Simulation summary

With r2SCAN, we obtain for a Zn atom (bonded to 4 O; 3.42 Å from the defect) at an O vacancy (charge 0; the missing O was bonded to 2 In and 2 Zn; nearest metals In at 1.6 Å, Zn at 1.8 Å, In at 2.3 Å, Zn at 2.5 Å and Zn at 3.4 Å) in a-InGaZnO (In:Ga:Zn = 2:1:3) (remark: not checked against measurements; a learned potential made the glass; with the core hole its sign may differ) an initial-state Zn 1s binding-energy shift (relative to its element's mean in the defect-free film) of -0.22 eV and an initial-state Zn 1s binding-energy shift (relative to the same atom without the defect) of -0.16 eV.
Calculations on a Zn atom (bonded to 4 O; 3.81 Å from the defect) at an O vacancy (charge 0; the missing O was bonded to 1 Ga and 3 Zn; nearest metals Zn at 1.4 Å, Ga at 1.7 Å, Zn at 1.9 Å, Zn at 2.4 Å and Zn at 3.4 Å) in amorphous GaZnO_x (Ga/Zn = 1/2) with r2SCAN (remark: not checked against measurements; a learned potential made the glass; with the core hole its sign may differ) yield an initial-state Zn 1s binding-energy shift (relative to its element's mean in the defect-free film) of -0.11 eV and an initial-state Zn 1s binding-energy shift (relative to the same atom without the defect) of -0.01 eV.
Calculations on a Zn atom (bonded to 4 O; 2.30 Å from the defect) at an O vacancy (charge 0; the missing O was bonded to 1 Ga and 3 Zn; nearest metals Ga at 1.4 Å, Zn at 1.7 Å, Zn at 2.0 Å, Zn at 2.3 Å and Zn at 3.4 Å) in amorphous GaZnO_x (Ga/Zn = 1/5) with r2SCAN (remark: not checked against measurements; a learned potential made the glass; with the core hole its sign may differ) yield an initial-state Zn 1s binding-energy shift (relative to its element's mean in the defect-free film) of 0.36 eV and an initial-state Zn 1s binding-energy shift (relative to the same atom without the defect) of 0.22 eV.
With r2SCAN, we obtain for a Zn atom (bonded to 4 O; 3.66 Å from the defect) at interstitial H (charge -1; as a hydroxyl; nearest metals Zn at 2.3 Å, Zn at 2.5 Å, Zn at 2.7 Å, In at 2.7 Å and In at 2.7 Å) in amorphous In-Zn oxide (In:Zn = 1:3) (remark: not checked against measurements; a learned potential made the glass; it may ionize in a larger cell; metals trap two of the electrons, and in HSE06 such forms are almost never as stable as charge +1; without the cell's charged background, about 0.2 eV higher per unit of positive charge; with the core hole its sign may differ) an initial-state Zn 1s binding-energy shift (relative to its element's mean in the defect-free film) of -0.34 eV and an initial-state Zn 1s binding-energy shift (relative to the same atom without the defect) of -0.04 eV.
Calculations on a Zn atom (bonded to 4 O; 3.67 Å from the defect) at an O vacancy (charge +2; the missing O was bonded to 4 Zn; nearest metals Zn at 2.0 Å, Zn at 2.4 Å, Zn at 2.8 Å, Zn at 2.8 Å and Zn at 3.1 Å) in amorphous InZnO_x (In/Zn = 1/2) with r2SCAN (remark: not checked against measurements; a learned potential made the glass; includes a lasting rearrangement of the glass; without the cell's charged background, about 0.2 eV higher per unit of positive charge; with the core hole its sign may differ) yield an initial-state Zn 1s binding-energy shift (relative to its element's mean in the defect-free film) of 0.03 eV and an initial-state Zn 1s binding-energy shift (relative to the same atom without the defect) of 0.21 eV.
With r2SCAN, we obtain for a Zn atom (bonded to 3 O; to 4 O without the defect; 2.21 Å from the defect) at an O vacancy (charge 0; the missing O was bonded to 1 In and 3 Zn; nearest metals Zn at 1.7 Å, In at 1.8 Å, Zn at 2.1 Å, Zn at 2.2 Å and Zn at 3.2 Å) in amorphous InZnO_x (In/Zn = 1/5) (remark: not checked against measurements; a learned potential made the glass; includes a lasting rearrangement of the glass; with the core hole its sign may differ) an initial-state Zn 1s binding-energy shift (relative to its element's mean in the defect-free film) of 1.01 eV and an initial-state Zn 1s binding-energy shift (relative to the same atom without the defect) of 0.89 eV.
Calculations on a Zn atom (bonded to 4 O; 3.70 Å from the defect) at interstitial H (charge +1; as a hydroxyl; nearest metals Ga at 2.5 Å, Zn at 2.6 Å, In at 3.0 Å, Zn at 3.0 Å and Zn at 3.1 Å) in a-InGaZnO (In:Ga:Zn = 1:3:6) with r2SCAN (remark: not checked against measurements; a learned potential made the glass; without the cell's charged background, about 0.2 eV higher per unit of positive charge; with the core hole its sign may differ) yield an initial-state Zn 1s binding-energy shift (relative to its element's mean in the defect-free film) of -0.17 eV and an initial-state Zn 1s binding-energy shift (relative to the same atom without the defect) of 0.06 eV.
Calculations on a Zn atom (bonded to 4 O; 3.87 Å from the defect) at an O vacancy holding one H (charge -1; as H on metal; the missing O was bonded to 2 Ga and 1 Zn; nearest metals Ga at 1.9 Å, Zn at 2.1 Å, Ga at 2.6 Å, Zn at 3.0 Å and Zn at 3.1 Å) in amorphous GaZnO_x (Ga/Zn = 1/1) with r2SCAN (remark: not checked against measurements; a learned potential made the glass; metals trap two of the electrons; without the cell's charged background, about 0.2 eV higher per unit of positive charge; with the core hole its sign may differ) yield an initial-state Zn 1s binding-energy shift (relative to its element's mean in the defect-free film) of 0.35 eV and an initial-state Zn 1s binding-energy shift (relative to the same atom without the defect) of -0.06 eV.
Calculations on a Zn atom (bonded to 4 O; 3.72 Å from the defect) at an O vacancy with one H 4.0 Å away (charge -1; as H on metal; the missing O was bonded to 2 In and 1 Ga; the metals nearest to the vacant site are Zn at 1.7 Å, In at 2.0 Å, In at 2.5 Å, Zn at 3.0 Å and Ga at 3.5 Å) in a-InGaZnO4 obtained at a quenching rate of 270 K ps⁻¹ with r2SCAN (remark: not checked against measurements; a learned potential made the glass; it may ionize in a larger cell; metals trap two of the electrons, and in HSE06 such forms are almost never as stable as charge +1; without the cell's charged background, about 0.2 eV higher per unit of positive charge; with the core hole its sign may differ) yield an initial-state Zn 1s binding-energy shift (relative to its element's mean in the defect-free film) of 0.28 eV and an initial-state Zn 1s binding-energy shift (relative to the same atom without the defect) of -0.06 eV.